crystal; symmetry; method; mean distance from the S site to its 3 nearest neighbours [Å]
vanadium tin platinum sulfide V2SnPt2S10; Cm; rVV10; 2.457
molybdenum sulfide MoS2; C2/m; r²SCAN+rVV10; 2.433
aluminum gallium sulfide AlGaS2; Cm; HSE06+D3; 2.320
cadmium aluminum gallium sulfide Cd2Al3GaS8; C2; HSE06 hybrid DFT; 2.360
Nb5TaC3S6; Cm; r²SCAN+D3(BJ); 2.484
manganese platinum sulfide MnPtS4; C2/m; r²SCAN+rVV10; 2.371
WAlS4; C2/m; r2SCAN meta-GGA; 2.441
hafnium platinum sulfide HfPtS4; C2/m; r²SCAN+D3(BJ); 2.473